SOGGA gives Ir-site Cu (site 1 of 2) in NbWIr3Co3 (space group Amm2) (1 in 12) a density of states N(E) averaged over approximately EF ± 0.4 eV of 0.735 states/eV per atom, a spin polarization around the Fermi energy of -6.66 %, a total spin moment ms of the cell of 4.751 μ_B and a largest single-site spin moment (m_max) of 0.933 μ_B. AM05 predicts that Ba4Au3Zn (space group Pmm2) has a density of states N(E) averaged over approximately EF ± 0.4 eV of 0.660 states/eV per atom. vdW-DF gives Pb substituting for Hf in Hf3Zn3N (space group Fd-3m) (1 in 12) a density of states N(E) averaged over approximately EF ± 0.4 eV of 0.558 states/eV per atom. DFT (PBEsol) gives Si-site Ge in Y4SiAsS2 (space group P2/m) (1 in 4) (remark: doubtful) a density of states N(E) averaged over approximately EF ± 0.4 eV of 0.242 states/eV per atom. r2SCAN meta-GGA predicts that Mo-site Na in beta-MoB2 (space group R-3m) (1 in 8) has a density of states N(E) averaged over approximately EF ± 0.4 eV of 0.245 states/eV per atom. optPBE-vdW gives Ta-site Ag (13-fold site) in Ta2Se (space group P4/nmm) (1 in 16) a density of states N(E) averaged over approximately EF ± 0.4 eV of 0.501 states/eV per atom. DFT-LDA gives Nb3Co3GeSi2 (space group P-6) a density of states N(E) averaged over approximately EF ± 0.4 eV of 0.888 states/eV per atom and a largest single-site spin moment (m_max) of 0.000 μ_B. HSE06 hybrid DFT predicts that Mg5Rh6P (space group C2/m) has a density of states N(E) averaged over approximately EF ± 0.4 eV of 0.258 states/eV per atom. r2SCAN meta-GGA gives MgAu2Zn (space group Immm) a density of states N(E) averaged over approximately EF ± 0.4 eV of 0.232 states/eV per atom. DFT-LDA gives SrLaO4 (space group C2/m) a density of states N(E) averaged over approximately EF ± 0.4 eV of 0.863 states/eV per atom. r2SCAN meta-GGA predicts that Co-site Ni in full-Heusler MnCo2Ge (1 in 16) has a density of states N(E) averaged over approximately EF ± 0.4 eV of 0.337 states/eV per atom, a spin polarization around the Fermi energy of 63.35 %, a total spin moment ms of the cell of 41.08 μ_B and a largest single-site spin moment (m_max) of 3.322 μ_B. DFT (PBEsol) predicts that Ti-site Ag in C15 TiCr2 (12.5% Ag) has a density of states N(E) averaged over approximately EF ± 0.4 eV of 0.887 states/eV per atom. HSE06 hybrid DFT gives Ga substituting for Au (site 4 of 4) in Au9CuIn2 (space group P4/mmm) (1 in 18) a density of states N(E) averaged over approximately EF ± 0.4 eV of 0.230 states/eV per atom. r²SCAN+D3(BJ) predicts that Mo-site Sc (site 2 of 2) in TaMo3Se8 (space group Imm2) (1 in 6) has a density of states N(E) averaged over approximately EF ± 0.4 eV of 0.540 states/eV per atom. HSE06 hybrid DFT predicts that neutral Y on the Ni site (site 2 of 4) in Y3Ni8Ag (space group Cm) (36-atom cell) has a density of states N(E) averaged over approximately EF ± 0.4 eV of 0.446 states/eV per atom. HSE06 hybrid DFT predicts that rutile IrO2 has a density of states N(E) averaged over approximately EF ± 0.4 eV of 0.383 states/eV per atom. DFT (PBEsol) predicts that Fe-site Rh in cubic perovskite SrFeO3 (12.5% Rh) has a density of states N(E) averaged over approximately EF ± 0.4 eV of 0.299 states/eV per atom, a spin polarization around the Fermi energy of -4.82 %, a total spin moment ms of the cell of 24.04 μ_B and a largest single-site spin moment (m_max) of 2.693 μ_B. rev-vdW-DF2 predicts that Hf-site Bi (site 2 of 2) in BaHf3N4 (space group P63/mmc) (1 in 18) has a density of states N(E) averaged over approximately EF ± 0.4 eV of 0.266 states/eV per atom. HSE06 hybrid DFT gives neutral H in an interstitial position in Ti3TaAl4 (space group C2/m) (32-atom cell) a density of states N(E) averaged over approximately EF ± 0.4 eV of 0.474 states/eV per atom. r2SCAN meta-GGA gives a neutral La vacancy defect in inverse perovskite La3InN (40-atom cell) a density of states N(E) averaged over approximately EF ± 0.4 eV of 0.528 states/eV per atom. DFT (PBEsol) predicts that neutral Au on the In site (site 4 of 4) in Au7AgIn6Sn2 (space group Pmm2) (32-atom cell) has a density of states N(E) averaged over approximately EF ± 0.4 eV of 0.332 states/eV per atom. HSE03 gives neutral In on the Ag site (site 3 of 4) in Ag9ZnIn2 (space group P4/mmm) (24-atom cell) a density of states N(E) averaged over approximately EF ± 0.4 eV of 0.245 states/eV per atom. r²SCAN+SOC predicts that a neutral Zn vacancy defect in Zr2AuZn (space group P4/mmm) (32-atom cell) has a density of states N(E) averaged over approximately EF ± 0.4 eV of 0.948 states/eV per atom. r²SCAN+SOC predicts that a neutral Ga self-interstitial in Ca3Ga2Ge2 (space group Immm) (35-atom cell) has a density of states N(E) averaged over approximately EF ± 0.4 eV of 0.263 states/eV per atom.